Computed values

| formula | case | theory | remark | ¹¹⁵In hyperfine A-tensor eigenvalue with the smallest absolute value [MHz] | intermediate-magnitude principal value of the ¹¹⁵In hyperfine tensor [MHz] | largest-magnitude principal value of the ¹¹⁵In hyperfine tensor [MHz] |
|---|---|---|---|---|---|---|
| c-diindium trioxide | substitutional Mo on the In site (Mo_In), charge +1, spin 1, on the In site with 6 O at a mean 2.19 Å, about C2 symmetry, nucleus: In with 6 O at 2.12 to 2.30 Å, 3.39 Å from the atom with the most spin, mean of 2 alike | DFT-HSE06 | the isotropic part lacks core polarization | 74.3 | 74.4 | 78.3 |
| zinc blende indium monophosphide | complex of substitutional B on the In site and H at an interstitial site (B_In–Hᵢ), charge 0, spin 1/2, about C3v symmetry, nucleus: In with 4 P at 2.56 to 2.57 Å, 10.76 Å from the atom with the most spin, mean of 3 alike | DFT-HSE06 | this charge is never the stable one; the isotropic part lacks core polarization | 6.49 | 6.56 | 7.45 |